Calculated properties

DFT (r2SCAN) run on HfZr2S (P42/n) finished: theoretical band gap E_g = 0.00 eV
DFT (r2SCAN) run on Sr₂Si₃O₈(001) (#14) finished: IP = 4.96 eV